DFT-PBE run on SnGeSiN4 [No. 6], under biaxial strain of +1.5% in the (100) plane finished: cell volume per atom = 13.5 A^3/atom
revPBE run on copper tin oxide CuSn3O4, freestanding sheet, uniaxial ΔL/L0 = +6% along the in-plane direction orthogonal to a shortest lattice vector finished: net magnetization = 0.07 μ_B/atom